With r2SCAN+D3(BJ)-ATM+SOC, we obtain for the tetragonal CuZr2Hf (110) surface (P4/mmm, No. 123) (11.1 Å film) (remark: doubtful: it includes the strain energy of another functional's geometry) a surface energy of 2.00 J/m^2. Calculations on the tetragonal CaSrTe4 (100) surface (P4/nbm, No. 125) (3.4 Å film) with N12 yield an ionisation energy of 4.35 eV.